[HSE06] interstitial C atom close to the interface between SiO2 and 4H-SiC(11-20), 6.4 Å into the 4H-SiC from interface 1, bonded to 1 C + 2 Si at charge +2, bonded to 1 C + 3 Si at charge -2 (remark: one site in one model; this method missed its lab check): -1/-2 trap level above the valence band edge of 4H-SiC = 2.78 eV, -1/-2 transition level below the CBM of 4H-SiC = 0.35 eV, (-1/-2) charge transition level above the VBM of amorphous SiO2 = 5.16 eV, separation between the amorphous SiO2 conduction-band edge and the -1/-2 trap level, EC − Et = 2.31 eV
[PBEsol] indium-doped wurtzite AlN (33.3% of cation sites), (0001)-oriented film at +2% biaxial strain, single Al32In16N48 special quasirandom structure, lowest unconstrained polarization-switching path found for 48 formula units (remark: not checked against measurements): ΔEsw (switching barrier) = 83.5 meV per formula unit
[PBE0-D3(BJ)//ωB97X-D3(BJ)] gas-phase electron-impact dissociative ionization InF2(OH) + e⁻ → OH⁺ + InF2 + 2e⁻ (remark: not checked against measurements): thermodynamic energy threshold E_thr at 0 K = 16.19 eV
[transition-state theory on rev-vdW-DF2//r2SCAN+rVV10] bare W(110), reaction MoF6 → MoF5* + F* at a full inhibitor layer of pyridine (bound by pyridine → C5H4N* + ½ H2; 4.7 per nm²), 1.48 nm² cell, gas at 10 Pa (remark: not checked against measurements; each molecule is taken to wait as the bound ion; from a constrained structure, not a true saddle; other bonds change too; the inhibitors move aside, over an unknown barrier; the top may be a constrained point on the way into the layer; with estimated vibrations): log10 kr (reverse reaction, kr in s⁻¹) at 400 °C = 9.8